Simulation summary

According to hybrid DFT (HSE06), a defect pair of a substitutional tin impurity and a substitutional nitrogen impurity in diamond cubic Si (charge 0, spin 1/2, about C3v symmetry, nucleus: Si with 4 Si at 2.35 to 2.36 Å, 6.0 Å from the atom with the most spin, mean of 3 alike) (remark: the isotropic part lacks core polarization) has an isotropic ²⁹Si hyperfine coupling a of -19.5 MHz and an axial ²⁹Si hyperfine coupling b (A∥ = a + 2b) of -1.58 MHz.